First-principles data

| formula | space group | system | theory | remark | average DOS within approximately ±0.2 eV of the Fermi level [states/eV per atom] |
|---|---|---|---|---|---|
| Zn₂Al₇ | P-31m, #162 | - | HSE06 hybrid DFT | doubtful | 0.308 |
| MoCoRh₅Pb | Pmmm, #47 | cell parameters taken from MoCoRh₅Ga | r2SCAN meta-GGA | - | 0.641 |